Calculated properties

Q: What does LDA give for La3GeSeS in C2 (remark: doubtful: it includes the strain energy of another functional's geometry)?
A: The energy of mixing from La3GeSe2 and La3GeS2 in the Immm structure is 4.541 meV/atom.